transition-state theory on r2SCAN+rVV10 gives the reaction [C2H3O2]* + Ru(PhEt)(Et-chd) → [C2H3O2]Ru(PhEt)* + Et-chd (Ru(PhEt)(Et-chd) = (1-ethyl-1,4-cyclohexadiene)(ethylbenzene)ruthenium) at a full inhibitor layer of acetic acid (bound by AcOH → C2H3O2* + ½ H2; 7.6 per nm²) on bare Ru(0001) (1.57 nm² cell, gas at 10 Pa) (remark: not checked against measurements; a higher saddle may lie on the way; from a constrained structure, not a true saddle; with estimated vibrations) a log10 of the net rate per site in s⁻¹ at 150 °C, ignoring competing reactions of -34.3, a log10 of the net rate per site in s⁻¹ at 250 °C, ignoring competing reactions of -27.8 and a log10 of the net rate per site in s⁻¹ at 350 °C, ignoring competing reactions of -23.4.
r²SCAN gives HfO₂:Zr (25 cat%) in the monoclinic P21/c phase (fully relaxed Hf₂₄Zr₈O₆₄ supercell, one special quasi-random structure) (remark: not checked against measurements) an average high-frequency dielectric constant ε∞ of 4.63.
harmonic transition-state theory on RPBE//rev-vdW-DF2 predicts that Al(C₂H₅)₂* + RuF₅* → Al(C₂H₅)₂F* + RuF₄* on RuAl(100) (Al termination) (remark: a lower minimum lies just before the saddle) has a log10(kf/s⁻¹) at 200 °C, per site at unit coverages of 9.8, a log10(kf/s⁻¹) at 300 °C, per site at unit coverages of 10.5 and a log10(kf/s⁻¹) at 400 °C, per site at unit coverages of 11.0.
rev-vdW-DF2 gives one Hf atom in Rh(100) (substitutional site, top surface layer) a signed vertical distance of Hf above the clean slab's top atoms of 0.21 angstrom, an off-site displacement of Hf of 0.21 angstrom, a minimum Hf–Rh interatomic distance of 2.73 angstrom, a Bader charge on Hf of 1.46 e and a largest atomic displacement in the host lattice of 0.03 angstrom.
HSE06-D3//r2SCAN+rVV10 gives HCOOH on the monoclinic HfO₂(-111) facet, hydroxylated with 2.3 terminal and 2.3 bridging OH per nm² and carrying 2.3 H₂O per nm² (coverage 0.76 per nm², reacted: split into CHO2 (on Hf) and H (on O), 1 O-H bond opened) (remark: not checked against measurements; other products may be lower) an energy of reactive adsorption from the gas phase, negative for exothermic adsorption of -1.72 eV.
transition-state theory on r2SCAN+rVV10 predicts that the reaction Si-O + H2 → Si-H + H-O of one molecule with one Si-O bond in amorphous silicon oxycarbide with 9% C and no H (modelled as Si42C10O64) (at one 1.67 Å bond picked for a low transition state, with the attacked Si bonded to 4 O, and the leaving O to 2 Si at an angle of 158° to the bond) (remark: not checked against measurements; the glass is a bond-switching model; no tunnelling or back reaction) has a lg A at 25 °C (prefactor A in s⁻¹, incl. ZPVE contribution) of 9.1, a log₁₀ k (k in s⁻¹, from the reactant complex, 400 °C) of -2.8, a decadic logarithm of the rate in s⁻¹, normalised per bond, with the dissolved molecules in equilibrium with 1 bar of gas at 400 °C of -4.9, a lg A at 400 °C (prefactor A in s⁻¹, incl. ZPVE contribution) of 9.2, a log₁₀ k (k in s⁻¹, from the reactant complex, 900 °C) of 2.2 and a decadic logarithm of the rate in s⁻¹, normalised per bond, with the dissolved molecules in equilibrium with 1 bar of gas at 900 °C of 0.1.
scalar-relativistic MP2 predicts that a two-atom system of uncharged Mg and As in free space (lowest-energy state found, with respect to the isolated atoms) (remark: not checked against measurements) has a two-body interaction energy at 2 Å separation of 0.930 eV and a two-body interaction energy at 2.4 Å separation of -0.284 eV.
r²SCAN gives an In atom (neighbours O at 2.02, 2.03, 2.08, 2.29 and 2.44 Å; nearest metal In at 3.17 Å; 4.91 Å from the defect) at an O vacancy (charge +1; the missing O was bonded to 2 In, 1 Ga and 1 Zn; nearest metals In at 1.9 Å, Zn at 2.3 Å, In at 2.8 Å, Ga at 3.3 Å and Ga at 3.4 Å) in amorphous InGaZnO₄ cooled from the melt at 270 K/ps (remark: a learned potential made the glass; it may ionize in a larger cell; this form is never the stable one in HSE06) a s-orbital spin population in the atom's PAW sphere of 0.005 electrons, a spin-up minus spin-down p occupancy of the atom's PAW sphere of 0.002 electrons and a d-projected spin population within the atomic PAW sphere of 0.000 electrons.
PBEsol on r2SCAN+rVV10 geometries predicts that SrTiO₃ with the perovskite structure ((110) film clamped to the lattice of LaNiO3, space group Imm2, pseudocubic axes a ≤ b) (remark: not checked against measurements) has an avg. O Born effective charge (BEC, aa component) of -3.25 e, a ⟨Z*bb⟩ of O of -3.25 e and an average Born effective charge of O along the c axis of -3.30 e.
transition-state theory with Eckart tunneling on r2SCAN-D4//ωB97X-D3(BJ) gives the gas-phase abstraction SiH2I2 + CH3 → SiHI2 + CH4 a log10 k_HPL at 100 °C (k in cm³/molecule/s) of -13.0, a log10 k_HPL at 200 °C (k in cm³/molecule/s) of -12.9, a log10 k_HPL at 300 °C (k in cm³/molecule/s) of -12.7 and a log10 k_HPL at 400 °C (k in cm³/molecule/s) of -12.6.
r2SCAN+rVV10 predicts that the band of the O-H stretch of weakly hydrogen-bonded OH bonded to Ge (2 modes per cell) at the reacting site after the step O-H* + SiMe3(NMe2) → O-SiMe3* + HNMe2 on fully passivated Ge(100)-2×1 with one OH on each dimer atom along one side of the row and one H on each along the other (1.3 nm² supercell) (remark: not checked against measurements; this method's intensities are noisy on Si and Ge, and weak ones by twofold or more; the product may have lower forms) has an IR band intensity per simulation cell (electric field along the surface normal) of 16 km/mol.
DD-PBE0 predicts that interstitial O₂ in amorphous Ga-Zn-O (Ga:Zn = 5:1) (void-adjacent site where it sits as triplet O₂ in charge state 0, neither O bonded to a metal) (remark: a learned potential made the glass; not checked against measurements, and a related check on crystals missed; one site in one model) has an effective U of the defect of 0.49 eV.
r²SCAN predicts that the Σ83 (735)[11-2] symmetric tilt grain boundary in rock-salt MgO (remark: not checked against measurements) has a work of separation of 2.43 J/m².
r2SCAN on r2SCAN+rVV10 geometries gives reacted SiH3Cl (split into SiH3 (on Ni and Si) and Cl (on Si)) on pristine NiSi(010) in the Pnma setting with b as the smallest lattice parameter (adsorbed at a surface density of 0.89 × 10¹⁴ per cm²) (remark: the thin slab distorts; the surface is metastable, as it has a lower form; other products may be lower) a work function after adsorption of 4.68 eV.
DD-RSH-CAM predicts that Ga on Y's site in YAG (Y3Al5O12) (Ia-3d) has a PL FWHM (300 K, electron capture, initial charge +1) of 0.82 eV.
r2SCAN-D4//rev-vdW-DF2 gives solid Ga2(C10H22N2O2)(iPr)4 (C10H22N2O2 has SMILES CC(C)(C)N([O-])CCN([O-])C(C)(C)C) (molecular crystal, SG P21/c, 4 f.u./primitive cell) (remark: the same calculation in rev-vdW-DF2 missed its lab check on differences between like compounds) a static-lattice sublimation energy of 128.3 kJ mol⁻¹, a ΔH_sub(298 K) estimated as ΔE_static − 2RT of 123.4 kJ mol⁻¹ and a D4 contribution to ΔE_sub (static) of 90.9 kJ mol⁻¹.